Simulation summary

1. amorphous Ga-Zn oxide (Ga:Zn = 1:2), Zn atom (bonded to 4 O at 1.93 to 2.09 Å), defect-free, quenched sample 5: HSE06 on r2SCAN geometries (remark: such values missed their lab check; a learned potential made the glass) quadrupole coupling C_Q of ⁶⁷Zn -24.7 MHz
2. amorphous GaZnO_x (Ga/Zn = 1/5), Zn atom (bonded to 4 O at 1.93 to 2.03 Å) (the lower in coupling of 2 such), quenched sample no. 3, free of defects: HSE06 on r2SCAN geometries (remark: such values missed their lab check; a learned potential made the glass) quadrupole coupling C_Q of ⁶⁷Zn -18.4 MHz
3. amorphous InZnO_x (In/Zn = 1/2), Zn atom (bonded to 4 O at 1.95 to 2.07 Å), quenched sample no. 4, free of defects: HSE06 on r2SCAN geometries (remark: such values missed their lab check; a learned potential made the glass) quadrupole coupling C_Q of ⁶⁷Zn -25.7 MHz